Computed values

Cs3RbPu2Br9 in C2/m; r²SCAN+U; Cs 5p orbital occupancy per atom 6.0; centre of gravity of the occupied Cs 5p states with respect to the Fermi energy -10.37 eV; Rb 4p orbital occupancy per atom 6.0; centre of gravity of the occupied Rb 4p states with respect to the Fermi energy -12.43 eV; Pu 6d orbital occupancy per atom 1.7; Pu 5f orbital occupancy per atom 5.6
Pt6Pd5Zr in Immm, orthorhombic; r2SCAN meta-GGA; Zr-4d N(E_F) per eV per Zr atom 0.22; Pd-4d N(E_F) per eV per Pd atom 1.11; Pt-5d N(E_F) per eV per Pt atom 1.15
Mg2In5 in I4/mmm; r2SCAN meta-GGA; unscreened Drude plasma energy 4.52 eV; minimum unscreened plasma energy over polarizations 3.64 eV; lowest plasmon energy 11.36 eV; Q_LSP (−ε′/ε″) at 633 nm 0.51; solar absorptivity of the opaque material 27 %; visible light transmittance of a 10 nm film 10 %
Ni3Ca2Ge2 in C2/m, monoclinic; r2SCAN meta-GGA; absorptive part of the interband relative permittivity at 0.5 eV 65; absorptive part of the interband relative permittivity at 0.75 eV 38; absorptive part of the interband relative permittivity at 1 eV 25; absorptive part of the interband relative permittivity at 1.25 eV 20; absorptive part of the interband relative permittivity at 1.5 eV 18; absorptive part of the interband relative permittivity at 2 eV 13
Ni2GdAs2 in I4/mmm, tetragonal; r2SCAN meta-GGA; lightness (L*) 75; CIELAB red-green coordinate a* 2; CIELAB b* (+ yellow, − blue) 8; C*_ab 9
LiAmC2N4 in P21/m, monoclinic; r2SCAN meta-GGA; magnetic moment 0.75 μB per atom
C2H8CaN8O6 in C2/c; HSE06 hybrid DFT; calculated minimum direct band gap 4.67 eV; calculated electronic band gap E_g with SOC included 4.57 eV
BiCsSeS in R3m, rhombohedral; r²SCAN+rVV10; convex hull distance ΔE_hull 15 meV/atom; cohesive energy 3.19 eV per atom; density 5.92 g/cm^3; formation energy with SOC -0.833 eV per atom
LaCeSe2F2 in P4mm; r2SCAN meta-GGA; atomic volume 20.4 Å^3/atom
LaPt2In in P63/mmc; r2SCAN meta-GGA; lightness (L*) 73; CIELAB red-green coordinate a* 6; CIELAB b* (+ yellow, − blue) 2; C*_ab 7
C10H18CuN4O14P4 in P-1, triclinic; r²SCAN+rVV10 shifted to the HSE06 gap; energy at which direct absorption first reaches 1 per micrometre 4.73 eV; calculated absorption threshold measured from the band-gap energy 0.82 eV; energy at which direct absorption first reaches 10 per micrometre 4.93 eV; direct-transition absorption coefficient α(589 nm) 0.00 per μm; maximum theoretical PV efficiency for a 0.5-micrometer-thick absorber (direct absorption only) 0.0 %
Be2Ir2CoFeSi2 in P-4m2, tetragonal; r2SCAN meta-GGA; zz component of the Fe electric-field-gradient tensor in its principal axis system -0.07 ×10²¹ V/m²; Fe-site field-gradient asymmetry parameter 0.00; zz component of the Co electric-field-gradient tensor in its principal axis system 0.52 ×10²¹ V/m²; Co-site field-gradient asymmetry parameter 0.00; magnitude of the Co quadrupole coupling constant 5.25 MHz; highest Co NQR frequency 1.12 MHz
Al2Cu2NbTa in Amm2, orthorhombic; r2SCAN meta-GGA; average Ta Bader charge 0.42 e; average Nb Bader charge 0.66 e; average Cu Bader charge -1.20 e; average Al Bader charge 0.74 e
PuLiCsO3 in P21/m, monoclinic; r2SCAN meta-GGA; effective density of states for holes at T = 300 K 2.3e+20 per cm³; E(VB) − E(VB−1) in the spin channel of the valence-band maximum 0.21 eV; energy distance to the opposite-spin VBM 2.06 eV
Au2La3As4 in C2/m, monoclinic; r²SCAN+rVV10; nearest-neighbour Au–As distance 2.56 Å; nearest-neighbour La–As distance 2.99 Å
Ba2NiRh2 in Immm; r2SCAN meta-GGA; largest local spin moment inside an integration sphere 0.35 μB